Simulation summary

Task: estimate the PET-OMat-S (machine-learned potential) result for NbMnB2 (Amm2, #38).
Answer: formation enthalpy -0.54 eV/atom

Task: estimate the DFT (LDA) result for PbSiSb2 (R3m) (at 1 GPa).
Answer: atomic volume 28.2 Å³/atom

Q: What does MACE-MPA-0 (machine-learned potential) give for Hf2Mo3N5 (I4/mmm)?
A: The lowest optical-branch frequency at the BZ center (negative for an imaginary mode) is -31.64 cm⁻¹.

Task: estimate the DFT (PBEsol) result for In3GaAl2Sb6 (Cm, #8) (under biaxial strain of +0.8% in the (100) plane).
Answer: E_strain 1.143 meV atom⁻¹ and avg. in-plane stress (+ = tension) 0.730 GPa

Q: What does SevenNet-l3i5 (machine-learned potential) give for Sr2HfMnO6 (P4/mmm, #123) (+4.5% [100] uniaxial strain) (remark: not the ground state)?
A: The E_strain is 18.55 meV atom⁻¹ and the uniaxial stress (+ tensile, − compressive) is 9.645 GPa.

Q: What does PET-OMat-S (machine-learned potential) give for In3NP2 (P3m1, #156)?
A: The atomic volume is 22.8 Å³/atom.

Task: estimate the DFT (PBEsol) result for LaYSc2O6 (P-3m1, #164).
Answer: direction-averaged hole mass mh (harmonic mean) 1.611 m_e

Task: estimate the PET-OMat-S (machine-learned potential) result for SrEu3O4 (Pm-3m, #221).
Answer: atomic volume 16.7 Å³/atom